Computed values

compound	space group	functional	largest Si–ligand distance in the first coordination shell [Å]
ordered Si0.5Ge0.25Sn0.25	Fmm2	r²SCAN	2.626